Sn5Ge2Si5 [P3m1], neutral Si_Ge defect (site 2 of 2), 36-atom cell by r2SCAN -> density of electronic states g(E) within roughly 0.4 eV on either side of the Fermi level 0.075 states/eV per atom
PbHfO3 [C2/m], (110) surface, 11.2 Å film by HSE06 -> IP 5.59 eV